* Rb2CsKAg4S4 in C2/m, +1% biaxial strain in the (100) plane: HSE06 lowest optical phonon frequency at Γ (imaginary shown as negative) 44.05 cm-1
* chalcopyrite Ga0.5Al0.5P: mBEEF ΔE relative to P-4m2 -3.73 meV/atom